DFT results

According to r2SCAN+SOC, Sr3SnSe4 (space group P4/mmm) (remark: The undoped crystal's own electrons and holes change the coefficient by 10 μV/K or more up to 10¹⁸ per cm³ at 900 K, and the second set's often at heavier doping and lower temperature too. Those values hang on the gap, and on giving electrons and holes the same relaxation time. r2SCAN usually makes a gap too narrow. HSE06 gives these bands a gap of 0.96 eV) has a ni at 600 K of 2.5e+16 per cm³ and a ni at 900 K of 4.8e+17 per cm³.
According to r2SCAN+SOC, tetragonal Na₂Au (space group I4/mcm, tetragonal) (remark: The undoped crystal's own electrons and holes change the coefficient by 10 μV/K or more up to 10²¹ per cm³ at 300 K, up to 10²¹ at 600 K and up to 10²¹ at 900 K, and the second set's often at heavier doping and lower temperature too. Those values, of which some even have their sign reversed, hang on the overlap, and on giving electrons and holes the same relaxation time. r2SCAN can close a real gap) has a ni at room temperature of 2.9e+21 per cm³, a ni at 600 K of 2.9e+21 per cm³ and a ni at 900 K of 2.9e+21 per cm³.
At the HSE06+SOC level, hexagonal Ca₄Cu₃Zn₂P₅ (space group P6₃/mmc, hexagonal) shows a ni at room temperature of 3.4e+14 per cm³, a ni at 600 K of 2.7e+17 per cm³ and a ni at 900 K of 3.3e+18 per cm³.
At the r2SCAN+SOC level, monoclinic LaP₂ (space group Cc, monoclinic) (remark: The undoped crystal's own electrons and holes change the coefficient by 10 μV/K or more up to 10¹⁸ per cm³ at 600 K and up to 10¹⁹ at 900 K, and the second set's often at heavier doping and lower temperature too. Those values, of which some even have their sign reversed, hang on the gap, and on giving electrons and holes the same relaxation time. r2SCAN usually makes a gap too narrow. HSE06 gives these bands a gap of 1.02 eV) shows a ni at 600 K of 5.8e+16 per cm³ and a ni at 900 K of 1.6e+18 per cm³.
According to r2SCAN+SOC, hexagonal PrAuSn (space group P6₃mc, hexagonal) (remark: The undoped crystal's own electrons and holes change the coefficient by 10 μV/K or more up to 10²⁰ per cm³ at 300 K, up to 10²⁰ at 600 K and up to 10²⁰ at 900 K, and the second set's often at heavier doping and lower temperature too. Those values, of which some even have their sign reversed, hang on the overlap, and on giving electrons and holes the same relaxation time. r2SCAN can close a real gap. In the DFT code and without spin-orbit coupling, HSE06 gives these bands no gap) has a ni at room temperature of 2.1e+20 per cm³, a ni at 600 K of 2.5e+20 per cm³ and a ni at 900 K of 3.1e+20 per cm³.
At the r2SCAN+SOC level, Y4C7 (space group P21/c) (remark: The undoped crystal's own electrons and holes change the coefficient by 10 μV/K or more up to 10¹⁹ per cm³ at 900 K, and the second set's often at heavier doping and lower temperature too. Those values hang on the gap, and on giving electrons and holes the same relaxation time. r2SCAN usually makes a gap too narrow. HSE06 gives these bands a gap of 1.19 eV) shows a ni at 600 K of 4.1e+16 per cm³ and a ni at 900 K of 1.5e+18 per cm³.
According to HSE06+SOC, orthorhombic CaLaCuSe₂S (space group Cmcm, orthorhombic) has a ni at 900 K of 1e+15 per cm³.
At the r2SCAN+SOC level, tetragonal AgScCr₂O₈ (space group I4̄m2, tetragonal) (remark: The undoped crystal's own electrons and holes change the coefficient by 10 μV/K or more up to 10¹⁸ per cm³ at 600 K and up to 10¹⁹ at 900 K, and the second set's often at heavier doping and lower temperature too. Those values, of which some even have their sign reversed, hang on the gap, and on giving electrons and holes the same relaxation time. r2SCAN usually makes a gap too narrow. HSE06 gives these bands a gap of 1.73 eV) shows a ni at 600 K of 1.1e+17 per cm³ and a ni at 900 K of 3.3e+18 per cm³.
At the r2SCAN+SOC level, orthorhombic CuAlTeSe (space group I2₁2₁2₁, orthorhombic) (remark: The undoped crystal's own electrons and holes change the coefficient by 10 μV/K or more up to 10¹⁸ per cm³ at 900 K, and the second set's often at heavier doping and lower temperature too. Those values hang on the gap, and on giving electrons and holes the same relaxation time. r2SCAN usually makes a gap too narrow. HSE06 gives these bands a gap of 1.70 eV) shows a ni at 600 K of 4.9e+14 per cm³ and a ni at 900 K of 4.2e+16 per cm³.
According to r2SCAN+SOC, orthorhombic BaAg₂ZrS₄ (space group I222, orthorhombic) has a ni at 600 K of 1.4e+15 per cm³ and a ni at 900 K of 1e+17 per cm³.
At the HSE06+SOC level, monoclinic KC₃O₄N₃ (space group C2/m, monoclinic) shows a ni at 900 K of 9.3e+15 per cm³.
According to r2SCAN+SOC, chalcopyrite MgGeAs₂ has a ni at 600 K of 1.3e+14 per cm³ and a ni at 900 K of 2.3e+16 per cm³.
At the r2SCAN+SOC level, orthorhombic BiZnInS₄ (space group Imma, orthorhombic) (remark: The undoped crystal's own electrons and holes change the coefficient by 10 μV/K or more up to 10¹⁹ per cm³ at 900 K, and the second set's often at heavier doping and lower temperature too. Those values hang on the gap, and on giving electrons and holes the same relaxation time. r2SCAN usually makes a gap too narrow. HSE06 gives these bands a gap of 1.20 eV) shows a ni at 600 K of 2.8e+16 per cm³ and a ni at 900 K of 7e+17 per cm³.
According to r2SCAN+SOC, hexagonal SrCuSb (space group P6₃/mmc, hexagonal) (remark: The undoped crystal's own electrons and holes change the coefficient by 10 μV/K or more up to 10¹⁹ per cm³ at 300 K, up to 10¹⁹ at 600 K and up to 10²⁰ at 900 K, and the second set's often at heavier doping and lower temperature too. Those values hang on the overlap, and on giving electrons and holes the same relaxation time. r2SCAN can close a real gap. HSE06 gives these bands a gap of 0.23 eV) has a ni at room temperature of 1.5e+19 per cm³, a ni at 600 K of 3.7e+19 per cm³ and a ni at 900 K of 7.4e+19 per cm³.
According to r2SCAN+SOC, orthorhombic Zn₂GaO₂N (space group Cmc2₁, orthorhombic) has a ni at 900 K of 4.2e+15 per cm³.
At the HSE06+SOC level, trigonal WSeS (space group P3̄m1, trigonal) shows a ni at 600 K of 7e+15 per cm³ and a ni at 900 K of 2.6e+17 per cm³.